Calculated properties

Task: estimate the rev-vdW-DF2 result for the surface reaction RuO(Me-amd)(ads) → RuO(ads) + Me-amd(ads) on Ru(10-15) (Me-amd: N,N'-dimethylacetamidinate) (remark: this method puts whole depositions too far uphill).
Answer: energy of reaction with all species adsorbed separately -0.33 eV

Task: estimate the rev-vdW-DF2 result for the surface reaction CH2CO(ads) + O(ads) → CHCO(ads) + OH(ads) on Ir(111) (remark: not checked against measurements).
Answer: energy of reaction with all species adsorbed separately 0.02 eV

Task: estimate the r2SCAN+rVV10//rev-vdW-DF2 result for the reaction MoO2(acac)2* → MoO2(acac)* + acac* on Mo(111) (acac: acetylacetonate) (remark: this method puts whole depositions too far uphill).
Answer: energy of reaction with all species adsorbed separately -1.45 eV

Task: estimate the r2SCAN+rVV10 result for the etch step (*CH2)(*O)2SiF + HF(g) + NH3(g) → (*CH2)(*O)SiF2 + *OH + NH3(g) (HF breaking the Si-O back bond, with NH3 as the proton's relay; CH2 in place of one of the site's O neighbours) on α-cristobalite SiO2(101) surface with 4.9 single silanols/nm² (1.63 nm² cell) (remark: not checked against measurements).
Answer: E(separated products) − E(separated reactants) 0.13 eV, overall reaction energy at the best site identified (reactants and products both separated) -0.43 eV and reaction energy before product desorption (relative to isolated reactants) -0.52 eV

Q: What does RPBE//rev-vdW-DF2 give for cyclo[C(CH2CH3)CH2CH2CH2CH]* → cyclo[C(CH2CH3)CH2CH2CHCH]* + H* on Rh(211) (remark: not checked against measurements)?
A: The energy of reaction with all species adsorbed separately is -0.18 eV.